crystal  system  method  remark  result
a free-standing (001) film of 8 cation layers cut from polar orthorhombic (Pca21) ZrO2  polar axis c, with 2 H2O taken up on each face and 1 × (H⁺ taken off on the positive face and H⁺ added on the negative face) per 27 Å² cell  r2SCAN+rVV10  the same calculation in HSE06 missed its lab check; sensitive to the arrangement of H; the k-mesh can miss a band edge  ionisation energy I from bulk E_v at the surface with positive bound charge 6.10 eV; ionization energy (IE) from the bulk VBM at the face with negative polarization charge 5.45 eV
free-standing (100) slab of antipolar orthorhombic (Pbca) HfO2 with 6 cation layers  top and bottom surfaces each with 2 H2O added per 26 Å², Miller indices of the 10.0 × 5.2 × 5.0 Å cell  one-shot HSE06 on r2SCAN+rVV10 orbitals and geometries  this method missed its lab check; sensitive to the arrangement of H; the k-mesh can miss a band edge  ionisation energy from the bulk band edge (mean of both faces) 8.14 eV
freestanding (111)-oriented Hf0.5Zr0.5O2 thin film 2 cation layers thick, cut from the ferroelectric orthorhombic Pca2_1 phase  polar axis along c, alternating Hf and Zr planes, clean surfaces  HSE06 on r2SCAN+rVV10 geometries  not checked against measurements; the k-mesh can miss a band edge  ionization energy (IE) of the surface toward which the polarization points 7.14 eV; ionization energy (IE) at the face with negative polarization charge 7.96 eV; depth of the conduction band minimum below the vacuum level of the positive polar face 2.09 eV; E_vac − E_CBM at the negative polar face 2.90 eV; computed band gap (counting any surface states) 5.06 eV
a free-standing (100) film of 6 cation layers cut from rutile (P42/mnm) TiO2  at -2% biaxial strain, bare  one-shot HSE06 on r2SCAN+rVV10 orbitals and geometries  not checked against measurements; the k-mesh can miss a band edge  average ionization potential of the two surfaces 8.75 eV
substrate-free alpha-Al2O3 film (R-3c corundum) with (11-20) orientation and 2 layers of cations  indices defined for lattice constants 4.8, 4.8, 13.0 Å, nothing adsorbed  HSE06 on r2SCAN+rVV10 geometries  this method missed its lab check; it may have no barrier to the lower form; only metastable; the k-mesh can miss a band edge  ionisation energy from the bulk band edge (mean of both faces) 9.17 eV
free-standing α-PbO2-type (Pbcn) SnO2(100) slab with 10 cation layers  indices defined for lattice constants 4.7, 5.7, 5.2 Å, nothing adsorbed  r2SCAN+rVV10  the same calculation in HSE06 missed its lab check; the k-mesh can miss a band edge  ionisation energy from the bulk band edge (mean of both faces) 8.89 eV
unsupported (0001) nanosheet of 6 cation layers taken from the wurtzite polymorph of AlN (P6_3mc)  2×2 supercell, 2 Cl⁻ adsorbed on the positive surface and as many H⁺ on the negative surface per 33 Å² cell  HSE06 on r2SCAN+rVV10 geometries  not checked against measurements; sensitive to the arrangement of H; the k-mesh can miss a band edge  ionization energy (IE) of the surface toward which the polarization points 4.46 eV; ionization energy (IE) at the face with negative polarization charge 5.56 eV; depth of the conduction band minimum below the vacuum level of the positive polar face 3.05 eV; E_vac − E_CBM at the negative polar face 4.15 eV; computed band gap (counting any surface states) 1.41 eV
a free-standing (111) film of 6 cation layers cut from cubic (fluorite, Fm-3m) CeO2  bare  one-shot HSE06 on r2SCAN+rVV10 orbitals and geometries  not checked against measurements; the k-mesh can miss a band edge  average ionization potential of the two surfaces 7.17 eV
freestanding (001)-oriented HfO2 thin film 6 cation layers thick, cut from the ferroelectric orthorhombic Pca2_1 phase  polar axis c, 1×2 cell, with 2 × (OH⁻ added on the positive face and H⁺ added on the negative face), doped with 1 Y for Hf and 1 interstitial H per 52 Å² cell, dopants in the outermost cation layer at the polarization's negative face  one-shot HSE06 on r2SCAN+rVV10 orbitals and geometries  not checked against measurements; sensitive to the arrangement of H; the k-mesh can miss a band edge  ionization energy (IE) of the surface toward which the polarization points 7.63 eV; ionization energy (IE) at the face with negative polarization charge 6.38 eV; depth of the conduction band minimum below the vacuum level of the positive polar face 2.43 eV; E_vac − E_CBM at the negative polar face 1.18 eV; computed band gap (counting any surface states) 5.20 eV
unsupported (10-10) nanosheet of 8 cation layers taken from the wurtzite polymorph of GaN (P6_3mc)  unpassivated  r2SCAN+rVV10  the same calculation in HSE06 missed its lab check; the k-mesh can miss a band edge  ionisation energy from the bulk band edge (mean of both faces) 6.05 eV
a free-standing (11-20) film of 10 cation layers cut from wurtzite (P63mc) ZnO  in-plane lattice relaxed, with areas as cut, bare  one-shot HSE06 on r2SCAN+rVV10 orbitals and geometries  this method missed its lab check; the k-mesh can miss a band edge  ionisation energy from the bulk band edge (mean of both faces) 7.31 eV